First-principles data

Q: What does PBEsol give for Ca2Ni2O5 (space group P4/mmm)?
A: The bulk modulus B is 153 GPa.

Task: estimate the LDA result for In2PSb (space group #115) (external pressure of 6 GPa).
Answer: mean atomic volume 21.5 Å³ per atom

Q: What does PET-MAD-S 1.6 (machine-learned potential) give for Cu3AlGa2Te6 (space group Cm) (Cm order with 40% unlike pairs)?
A: The mean atomic volume is 27.6 Å³ per atom.

Task: estimate the r2SCAN+D3(BJ) result for C4I2F6Te (space group #15).
Answer: average distance from the I site to its first coordination shell 2.943 angstrom

Q: What does LAK give for PbSi2Ge3 (space group #21) (remark: doubtful: it includes the strain energy of another functional's geometry)?
A: The relative energy E_rel (reference: C2221 ordering) is 20.27 meV/atom.

Task: estimate the v2-sregTM result for FeNi5As (space group #123) (external pressure of 7.5 GPa).
Answer: net magnetic moment μ 0.69 μB/atom

Task: estimate the BEEF-vdW result for Sn3V3C4Ge2 (space group Pmm2) (on the lattice of Sn3Si3C4Ge2).
Answer: D(E) averaged from about 0.4 eV below to about 0.4 eV above E_F 0.682 states/eV per atom

Q: What does PBEsol give for Ag2CdSiSSe3 (space group Cm)?
A: The bulk modulus B is 59 GPa.